DFT results

transition-state theory on optB88-vdW//r2SCAN+rVV10 predicts that the reaction C5H9O2* + H* → tBuCOOH at a full inhibitor layer of pivalic acid (bound by tBuCOOH + OH* → C5H9O2* + H2O; 2.8 per nm²) on a-SiO₂ with a surface OH coverage of 4.1 per nm² (slab cell with a surface area of 1.45 nm²) (remark: r2SCAN+rVV10 missed its lab check on layers' densities and losses; one patch of a glass that a learned potential made; the slab has a lower form; with estimated vibrations) has a kB T² d ln k_des/dT for the gaseous product at 250 °C of 0.89 eV and a log10 of the first-order rate constant for desorption of the gaseous product in s⁻¹ at 250 °C of 8.3.